Computed values

Task: estimate the r²SCAN+rVV10 result for Ag$_{8}$B$_{3}$C (space group Pm$\bar{3}$m, cubic) (remark: doubtful: it includes the strain energy of another functional's geometry).
Answer: excess enthalpy over a mechanical mixture of Fm$\bar{3}$m Ag$_{2}$B and Fm$\bar{3}$m Ag$_{2}$C -4.533 meV atom⁻¹

Task: estimate the hybrid DFT (HSE06) result for Ag$_{8}$BC$_{3}$ (space group Pm$\bar{3}$m, cubic) (remark: doubtful: it includes the strain energy of another functional's geometry).
Answer: excess enthalpy over a mechanical mixture of Fm$\bar{3}$m Ag$_{2}$B and Fm$\bar{3}$m Ag$_{2}$C -3.735 meV atom⁻¹